Simulation summary

1. ZrFeCoSi2 (space group No. 119): r2SCAN net spin moment 0.0 Bohr magnetons per atom
2. RbLiUTe3 (space group No. 63): r2SCAN+rVV10 net spin moment 0.0 Bohr magnetons per atom
3. CaYMg2 (space group No. 123): r2SCAN net spin moment 0.1 Bohr magnetons per atom
4. RbMn2Br6 (space group C2/m): r2SCAN+U+rVV10 net spin moment 0.0 Bohr magnetons per atom